Computed values

[dielectric-dependent r2SCAN hybrid on r2SCAN geometries] Si (silicon) (No. 227), nickel interstitial at the 30° Shockley partial, Burgers vector 1/6⟨112⟩, line along ⟨110⟩, glide plane (111), core structure: glide set, with its core atoms paired along the line, one defect per 15.4 Å of line (remark: the same calculation in r2SCAN missed its lab check): Eb to the dislocation (q = 0, Eb > 0 attractive) = 0.64 eV